magnesium titanium oxide (MgTi2O4) (P4_1) by r2SCAN+U -> shear modulus 65 GPa, Young's modulus 173 GPa
InSc2C MAX phase by r2SCAN -> shear modulus 61 GPa, Young's modulus 150 GPa
ULi2ON2 (P4/mmm) by r2SCAN -> shear modulus 77 GPa, Young's modulus 195 GPa
GGG (gadolinium gallium garnet) by r2SCAN -> shear modulus 87 GPa, Young's modulus 223 GPa; vs experimental value: shear modulus 88.41 GPa (garnet, single crystal, 293 K, Hill average of single-crystal constants, adiabatic, ultrasonic pulse), Young's modulus 222 GPa (garnet)
hafnium tin oxide (Hf2SnO2) (I4/mmm) by r2SCAN -> shear modulus 41 GPa, Young's modulus 114 GPa
NaGeTaO5 (C2/c) by r2SCAN+rVV10 -> shear modulus 52 GPa, Young's modulus 133 GPa
Li-Ir-Ga compound Li4IrGa2 (R-3m) by r2SCAN -> shear modulus 32 GPa, Young's modulus 80 GPa
lutetium gallium oxide (LuGaO3) (R-3) by r2SCAN -> shear modulus 71 GPa, Young's modulus 189 GPa
Bi2TeS2 (R3m) by r2SCAN+rVV10 -> shear modulus 21 GPa, Young's modulus 52 GPa
iron beryllium silicide (FeBe2Si3) (I4cm) by r2SCAN -> shear modulus 92 GPa, Young's modulus 227 GPa
lithium tungsten oxide (LiWO2) (C2/c) by r2SCAN+U -> shear modulus 40 GPa, Young's modulus 106 GPa
tungsten trioxide (P4/nmm) by r2SCAN+rVV10 -> shear modulus 100 GPa, Young's modulus 253 GPa